Simulation summary

Formula & Space group & System & Method & Lowest optical phonon at the zone centre (negative if imaginary) [cm⁻¹] \\
\hline
GeS2 & I41/amd & - & r²SCAN & -220.5 \\
B20 CoSi & - & uniaxial strain ε = +2.4% along [110] & PET-OMat-S (machine-learned potential) & 171.6 \\
PbGe4C & P3m1 & - & r²SCAN & 30.55 \\
MoAu2 & Fd-3m & - & EAM (force field) & 19.92 \\